{"formula": "InGaZnO4 in a low-density amorphous state at 5.53 g/cm³", "case": "O atom (bonded to 1 In, 1 Ga and 2 Zn; 3.28 Å from the defect) at an O vacancy holding one H (charge -1; as H on metal; the missing O was bonded to 2 In and 1 Zn; nearest metals Zn at 1.7 Å, In at 1.7 Å, In at 2.3 Å, Zn at 3.2 Å and In at 3.3 Å)", "xc": "r2SCAN meta-GGA", "remark": "not checked against measurements; a learned potential made the glass; metals trap two of the electrons, and in HSE06 such forms are almost never as stable as charge +1; without the cell's charged background, about 0.2 eV higher per unit of positive charge; with the core hole its sign may differ", "O 1s binding energy shift in the initial-state approximation, relative to the O mean in the pristine film [eV]": 0.45, "initial-state chemical shift of the O 1s XPS binding energy from the same atom's defect-free value [eV]": -0.24}
{"formula": "non-crystalline In-Zn oxide of metal composition In:Zn = 2:1", "case": "O atom (bonded to 4 In; 3.27 Å from the defect) at interstitial H (charge +1; as a hydroxyl; nearest metals Zn at 2.7 Å, In at 2.7 Å, In at 2.9 Å, Zn at 3.0 Å and In at 3.2 Å)", "xc": "r2SCAN meta-GGA", "remark": "not checked against measurements; a learned potential made the glass; without the cell's charged background, about 0.2 eV higher per unit of positive charge; with the core hole its sign may differ", "O 1s binding energy shift in the initial-state approximation, relative to the O mean in the pristine film [eV]": 0.30, "initial-state chemical shift of the O 1s XPS binding energy from the same atom's defect-free value [eV]": 0.03}
{"formula": "a-InGaZnO (In:Ga:Zn = 2:1:2)", "case": "O atom (bonded to 1 In, 1 Ga and 1 Zn; 2.77 Å from the defect) at an O vacancy (charge 0; the missing O was bonded to 2 In, 1 Ga and 1 Zn; nearest metals Zn at 1.5 Å, In at 1.9 Å, Ga at 2.5 Å, In at 2.6 Å and Zn at 3.1 Å)", "xc": "r2SCAN meta-GGA", "remark": "not checked against measurements; a learned potential made the glass; with the core hole its sign may differ", "O 1s binding energy shift in the initial-state approximation, relative to the O mean in the pristine film [eV]": -0.07, "initial-state chemical shift of the O 1s XPS binding energy from the same atom's defect-free value [eV]": 0.27}
{"formula": "a-InGaZnO (In:Ga:Zn = 5:1:3)", "case": "O atom (bonded to 2 In and 2 Zn; 3.21 Å from the defect) at an O vacancy (charge +2; the missing O was bonded to 3 In; nearest metals In at 2.1 Å, In at 2.4 Å, In at 2.5 Å, Ga at 3.1 Å and Zn at 3.5 Å)", "xc": "r2SCAN meta-GGA", "remark": "not checked against measurements; a learned potential made the glass; without the cell's charged background, about 0.2 eV higher per unit of positive charge; with the core hole its sign may differ", "O 1s binding energy shift in the initial-state approximation, relative to the O mean in the pristine film [eV]": -0.29, "initial-state chemical shift of the O 1s XPS binding energy from the same atom's defect-free value [eV]": 0.41}
{"formula": "amorphous In-Ga-Zn oxide (In:Ga:Zn = 1:1:4)", "case": "O atom (neighbours Zn at 1.99 Å (which has 4 O), Zn at 2.00 Å (4 O), Zn at 2.02 Å (3 O), Zn at 2.03 Å (3 O); 1.81 Å from the defect) at an O vacancy holding two H (charge 0; as two H on metals; the missing O was bonded to 4 Zn; nearest metals Zn at 1.9 Å, Zn at 2.0 Å, Zn at 2.1 Å, Zn at 2.1 Å and Zn at 3.7 Å)", "xc": "r2SCAN meta-GGA", "remark": "not checked against measurements; a learned potential made the glass; includes a lasting rearrangement of the glass; with the core hole its sign may differ", "O 1s binding energy shift in the initial-state approximation, relative to the O mean in the pristine film [eV]": 0.17, "initial-state chemical shift of the O 1s XPS binding energy from the same atom's defect-free value [eV]": 0.51}
{"formula": "non-crystalline In-Zn oxide of metal composition In:Zn = 1:1", "case": "O atom (bonded to 2 In and 2 Zn; to 2 In and 3 Zn without the defect; 3.38 Å from the defect) at an O vacancy (charge +2; the missing O was bonded to 1 In and 3 Zn; nearest metals Zn at 2.0 Å, Zn at 2.2 Å, Zn at 2.5 Å, In at 2.6 Å and Zn at 3.4 Å)", "xc": "r2SCAN meta-GGA", "remark": "not checked against measurements; a learned potential made the glass; without the cell's charged background, about 0.2 eV higher per unit of positive charge; with the core hole its sign may differ", "O 1s binding energy shift in the initial-state approximation, relative to the O mean in the pristine film [eV]": 0.43, "initial-state chemical shift of the O 1s XPS binding energy from the same atom's defect-free value [eV]": 0.45}
{"formula": "non-crystalline Ga-Zn oxide of metal composition Ga:Zn = 1:2", "case": "O atom (bonded to 3 Ga; 4.00 Å from the defect) at interstitial H (charge +1; as a hydroxyl; nearest metals Ga at 2.4 Å, Zn at 2.4 Å, Zn at 2.4 Å, Zn at 2.7 Å and Zn at 2.9 Å)", "xc": "r2SCAN meta-GGA", "remark": "not checked against measurements; a learned potential made the glass; includes a lasting rearrangement of the glass; without the cell's charged background, about 0.2 eV higher per unit of positive charge; with the core hole its sign may differ", "O 1s binding energy shift in the initial-state approximation, relative to the O mean in the pristine film [eV]": -0.03, "initial-state chemical shift of the O 1s XPS binding energy from the same atom's defect-free value [eV]": -0.01}
{"formula": "a-InGaZnO (In:Ga:Zn = 2:1:1)", "case": "O atom (bonded to 3 In and 1 Ga; 3.33 Å from the defect) at interstitial H (charge +1; as a hydroxyl; nearest metals Ga at 2.5 Å, In at 2.6 Å, In at 2.6 Å, Zn at 2.8 Å and In at 2.9 Å)", "xc": "r2SCAN meta-GGA", "remark": "not checked against measurements; a learned potential made the glass; without the cell's charged background, about 0.2 eV higher per unit of positive charge; with the core hole its sign may differ", "O 1s binding energy shift in the initial-state approximation, relative to the O mean in the pristine film [eV]": 0.20, "initial-state chemical shift of the O 1s XPS binding energy from the same atom's defect-free value [eV]": 0.51}
{"formula": "non-crystalline In-Ga oxide of metal composition In:Ga = 3:1", "case": "O atom (bonded to 2 In and 1 Ga; 2.27 Å from the defect) at an O vacancy (charge 0; the missing O was bonded to 3 In and 1 Ga; nearest metals Ga at 1.5 Å, In at 1.8 Å, In at 2.4 Å, In at 3.3 Å and Ga at 3.3 Å)", "xc": "r2SCAN meta-GGA", "remark": "not checked against measurements; a learned potential made the glass; with the core hole its sign may differ", "O 1s binding energy shift in the initial-state approximation, relative to the O mean in the pristine film [eV]": -0.05, "initial-state chemical shift of the O 1s XPS binding energy from the same atom's defect-free value [eV]": -0.05}
{"formula": "amorphous Ga2O3", "case": "O atom (bonded to 3 Ga; 3.03 Å from the defect) at an O vacancy holding one H (charge +1; as H on metal; the missing O was bonded to 3 Ga; nearest metals Ga at 1.8 Å, Ga at 2.0 Å, Ga at 2.3 Å, Ga at 3.1 Å and Ga at 3.2 Å)", "xc": "r2SCAN meta-GGA", "remark": "not checked against measurements; a learned potential made the glass; without the cell's charged background, about 0.2 eV higher per unit of positive charge; with the core hole its sign may differ", "O 1s binding energy shift in the initial-state approximation, relative to the O mean in the pristine film [eV]": 0.15, "initial-state chemical shift of the O 1s XPS binding energy from the same atom's defect-free value [eV]": 0.17}
{"formula": "a-InGaZnO (In:Ga:Zn = 1:4:1)", "case": "O atom (bonded to 3 Ga; to 1 In and 2 Ga without the defect; 1.75 Å from the defect) at an O vacancy (charge +2; the missing O was bonded to 1 In and 2 Ga; nearest metals Ga at 1.7 Å, Ga at 2.1 Å, In at 2.8 Å, Zn at 3.0 Å and Ga at 3.4 Å)", "xc": "r2SCAN meta-GGA", "remark": "not checked against measurements; a learned potential made the glass; without the cell's charged background, about 0.2 eV higher per unit of positive charge; with the core hole its sign may differ", "O 1s binding energy shift in the initial-state approximation, relative to the O mean in the pristine film [eV]": 0.57, "initial-state chemical shift of the O 1s XPS binding energy from the same atom's defect-free value [eV]": 0.32}
{"formula": "a-InGaZnO (In:Ga:Zn = 1:1:2)", "case": "O atom (bonded to 1 In and 3 Zn; 3.13 Å from the defect) at an O vacancy holding one H (charge +1; as H on metal; the missing O was bonded to 1 In, 1 Ga and 2 Zn; nearest metals Zn at 1.9 Å, Zn at 1.9 Å, In at 2.3 Å, Ga at 2.9 Å and Ga at 3.6 Å)", "xc": "r2SCAN meta-GGA", "remark": "not checked against measurements; a learned potential made the glass; without the cell's charged background, about 0.2 eV higher per unit of positive charge; with the core hole its sign may differ", "O 1s binding energy shift in the initial-state approximation, relative to the O mean in the pristine film [eV]": 0.38, "initial-state chemical shift of the O 1s XPS binding energy from the same atom's defect-free value [eV]": 0.00}
{"formula": "non-crystalline In-Ga oxide of metal composition In:Ga = 1:1", "case": "O atom (bonded to 2 In and 1 Ga; 3.34 Å from the defect) at an O vacancy (charge 0; the missing O was bonded to 1 In and 2 Ga; nearest metals Ga at 1.4 Å, Ga at 1.6 Å, In at 2.6 Å, In at 3.8 Å and In at 3.9 Å)", "xc": "r2SCAN meta-GGA", "remark": "not checked against measurements; a learned potential made the glass; with the core hole its sign may differ", "O 1s binding energy shift in the initial-state approximation, relative to the O mean in the pristine film [eV]": -0.48, "initial-state chemical shift of the O 1s XPS binding energy from the same atom's defect-free value [eV]": 0.07}
{"formula": "a-Al2O3/ML-MoS2", "case": "model's only O atom bonded to one Al and one H in the amorphous Al2O3 in a stack", "xc": "PBEsol on HSE06+D3(BJ) geometries", "remark": "atoms' shifts narrowly missed their lab check; one small model of the interface", "initial-state O 1s core-level shift relative to the mean line inside amorphous Al2O3 [eV]": 0.65}
{"formula": "amorphous In-Ga oxide (In:Ga = 2:1)", "case": "O atom (bonded to 2 In and 1 Ga; 2.80 Å from the defect) at interstitial H (charge -1; as a hydroxyl; nearest metals Ga at 2.4 Å, In at 2.4 Å, Ga at 2.4 Å, In at 2.7 Å and Ga at 2.7 Å)", "xc": "r2SCAN meta-GGA", "remark": "not checked against measurements; a learned potential made the glass; the structure isn't a minimum in HSE06; metals trap two of the electrons, and in HSE06 such forms are almost never as stable as charge +1; without the cell's charged background, about 0.2 eV higher per unit of positive charge; with the core hole its sign may differ", "O 1s binding energy shift in the initial-state approximation, relative to the O mean in the pristine film [eV]": -0.53, "initial-state chemical shift of the O 1s XPS binding energy from the same atom's defect-free value [eV]": -0.29}
{"formula": "amorphous In-Ga-Zn oxide (In:Ga:Zn = 5:1:6)", "case": "O atom (bonded to 2 In and 2 Zn; 2.83 Å from the defect) at an O vacancy (charge +2; the missing O was bonded to 2 In and 1 Zn; nearest metals Zn at 2.1 Å, In at 2.4 Å, In at 2.4 Å, Zn at 3.0 Å and In at 3.3 Å)", "xc": "r2SCAN meta-GGA", "remark": "not checked against measurements; a learned potential made the glass; includes a lasting rearrangement of the glass; without the cell's charged background, about 0.2 eV higher per unit of positive charge; with the core hole its sign may differ", "O 1s binding energy shift in the initial-state approximation, relative to the O mean in the pristine film [eV]": 0.45, "initial-state chemical shift of the O 1s XPS binding energy from the same atom's defect-free value [eV]": 0.61}